{"compound": "Ru", "space_group": "P6_3/mmc", "system": "Mn-Mn pair (Mn on Ru's site), separated by 2.71 Å in a supercell with 96 lattice sites, nominal site-to-site distance 2.71 Å, 4 host atoms adjacent to both, local moments oppositely aligned", "method": "r2SCAN meta-GGA", "remark": "this method missed its lab check on indium's pairs in Cu and Ag; the functionals find different magnetic states; this functional magnetizes the host in some of these cells, perhaps spuriously", "E_bind (> 0 attractive, < 0 repulsive) [eV]": 0.044}